Computed values

Compound	Symmetry	System	Theory	Remark	Result
La4Ir4NiPd	C2/m	-	optB88-vdW	doubtful: it includes the strain energy of another functional's geometry	E_mix (ref. La2Ir2Ni and La2Ir2Pd, both Immm) -0.007 meV atom⁻¹
Ta3NbN2	P3m1, trigonal	-	PET-OMat-S (machine-learned potential)	-	wavenumber of the lowest-lying optical phonon at the Brillouin zone centre (negative if imaginary) 47.21 cm^-1
chalcopyrite copper indium ditelluride	-	(110) plane strained biaxially by -1%	PBEsol	-	energy relative to the unstrained structure 1.673 meV atom⁻¹; average in-plane stress (tensile positive) -0.915 GPa
AuCu5Ga2	I4/mmm, tetragonal	-	MACE-MPA-0 (machine-learned potential)	-	bulk modulus B_0 128 GPa